Calculated properties

Task: estimate the r2SCAN+rVV10 result for ruthenia [Pa-3].
Answer: spin magnetic moment μ_S on the ruthenium atom 0.49 μB

Task: estimate the LAK result for layered perovskite Sr2RuO4 [I4/mmm].
Answer: spin magnetic moment μ_S on the ruthenium atom 1.13 μB